r2SCAN+D3(BJ) predicts that Al_Se (site 2 of 2) in 3R-gallium(II) selenide (1 in 14) has a substitution energy of 3.90 eV.
PET-OMat-S (machine-learned potential) predicts that Va_Y^{×} (3-fold site) in Y3N2 [R-3m] (35-atom cell, N-rich) has a formation energy of -0.06 eV.